Computed values

Formula, Symmetry, System, Method, Remark, Result, measured
CdZnSn₄O₁₀, "Amm2, orthorhombic", -, r²SCAN, -, maximum first-shell bond length around cadmium 2.459 Å, -
HgZnSe2, P3m1, -, r²SCAN, doubtful: the gap is so narrow that the bands may be crossed or inverted, "calculated direct gap E_g,dir 0.036 eV", -
W₂GeSi₃, "Cmmm, orthorhombic", -, GGA-PBEsol, -, volume 13.7 Å^3/atom, -
barium ferroniobate, "Fm-3m, cubic", -, MACE-MPA-0 (machine-learned potential), -, θ_D from elastic constants 457.6 K, -
SiGe7, P-43m, -0.8% biaxial strain in the (111) plane, GFN1-xTB (tight binding), -, strain energy E_s 1.393 meV per atom; average of the two in-plane principal stresses (tension taken as positive) -1.163 GPa, -
LiAgB₂, "P-6m2, hexagonal", at p = 6 GPa, r²SCAN, -, electronic DOS in a window of about ±0.2 eV centered on the Fermi energy 0.135 states/eV per atom, -
half-Heusler HfPtGe, F-43m, -, PET-MAD-S 1.6+D3(BJ) (machine-learned potential), -, B_0 163 GPa, -
SnGeSb₂Te₅, "Cm, monoclinic", (010) in-plane biaxial strain of +2%, PET-OMat-S (machine-learned potential), -, volume 34.8 Å^3/atom, -
Ru₂Br₃I₃, "Amm2, orthorhombic", (100) in-plane biaxial strain of -1.2%, PBE+D3(BJ), -, volume 28.0 Å^3/atom, -
TiZr₂O₆, "Immm, orthorhombic", at p = 5 GPa, rigid-ion Morse (force field), -, volume 10.5 Å^3/atom, -
HfMoS₄, "Pm, monoclinic", -, LAK, -, calculated E_gap 0.00 eV, -
CdZnTe2, R-3m, -, SevenNet-0 (machine-learned potential), -, formation energy from the elements -0.26 eV atom⁻¹, -
CoMgAl₄O₈, "F-43m, cubic", -, rigid-ion Morse (force field), -, B_0 209 GPa, -
MgCdZn₂S₄, "Cm, monoclinic", -, GGA-PBEsol, -, calculated E_gap 1.93 eV, -
AuPdSn₂, "P-3m1, trigonal", lattice fixed to that of AuInSn₂, LDA, -, calculated E_gap 0.00 eV, -
ScGaSe₂Te, "R3m, rhombohedral", -, r²SCAN+rVV10, -, m_e* 0.35 m₀, -
Pt2CoNiSi4, Pm, -, GGA-PBE, -, average distance from the Co site to its 10 nearest neighbors 2.566 Å, -
half-Heusler NiMnSb, -, [001] axis strained uniaxially by +2.4%, GGA-PBEsol, -, total magnetic moment per atom 1.33 μ_B/atom, "unstrained NiMnSb (C1_b half-Heusler, F-43m): saturation moment per atom 1.33 μB"
indium(II) sulfide, -, "sheet, -1% equibiaxial in-plane strain", GGA-PBE, -, m_e* 0.40 m₀, -
MgS, P63mc, "+2.4% biaxial strain in the (0001) plane, other dimensions held", PBE+D3, -, strain energy E_s 10.84 meV per atom; average of the two in-plane principal stresses (tension taken as positive) 2.966 GPa, -
ThCr2Si2-type BaRu₂As₂, -, -, r²SCAN, doubtful: it includes the strain energy of another functional's geometry, formation energy from the elements -0.82 eV atom⁻¹, -
C15 ZrV₂, -, (001) in-plane biaxial strain of -2.4%, r²SCAN, -, ρ 6.521 g/cc; mean distance to the closest neighbouring atom 2.682 Å; minimum first-shell distance around Zr 2.987 Å; maximum first-shell bond length around zirconium 3.176 Å; relative change in the (001) interplanar spacing 4.803 %, unstrained ZrV2 (Fd-3m): density 6.4 g/cm³
SrCa₃Si₈, "C222, orthorhombic", [010] axis strained uniaxially by -1.2%, r²SCAN+D4, -, electronic DOS in a window of about ±0.4 eV centered on the Fermi energy 0.261 states/eV per atom, -
CuSbSe₂O₈, "Pm, monoclinic", -, MACE-MPA-0 (machine-learned potential), -, volume 15.9 Å^3/atom, -